Simulation summary

compound & space group & method & remark & result \\
\hline
Ag1 Pt6 Rh1 & #123 & r2SCAN meta-GGA & - & unscreened free-carrier plasma energy ħω_p 5.99 eV; smallest principal value of unscreened ħω_p 5.28 eV; plasmonic quality factor −ε$_{1}$/ε$_{2}$ at 633 nm 0.85; solar absorptance of an opaque sample 23 %; T$_{lum}$ (film thickness 10 nm) 17 %; hyperbolic window width 0.00 eV \\
SrMg3Al8 & P3m1 & r2SCAN meta-GGA & - & volume-normalised absorption cross-section of a small spherical particle in water over 400–700 nm 7.6 μm²/μm³; volume-normalised absorption cross-section of a small spherical particle in water over 700–1350 nm 2.1 μm²/μm³ \\
P3 Tm1 Zn3 & #194 & HSE06 hybrid DFT & 4f levels left out & calculated electronic band gap 0.87 eV \\
Ca2 Pt4 Si3 Ti1 & #115 & r2SCAN meta-GGA & - & Ca 3d partial density of states at the Fermi level per eV per Ca atom 0.36; Ti 3d partial density of states at the Fermi level per eV per Ti atom 1.56; Pt 5d partial density of states at the Fermi level per eV per Pt atom 0.43; Si 3p partial density of states at the Fermi level per eV per Si atom 0.49 \\
Ca1 Eu4 F10 & #71 & r2SCAN shifted to the HSE06 gap & - & refractive index n$_{a}$ at 589 nm 1.66; refractive index along the b axis at 589 nm 1.65; refractive index at 589 nm for light polarized along c 1.66 \\
Ge1 S1 Sb1 & #52 & r2SCAN+rVV10 & - & CBM effective mass 0.45 m0 \\
C11H11BrS3Si & P-1 & r2SCAN+rVV10 & - & atomic volume 12.2 Å^3/atom \\
Cl8 Fe2 Mn1 Tl1 & #1 & HSE06 hybrid DFT & - & calculated electronic band gap 1.50 eV \\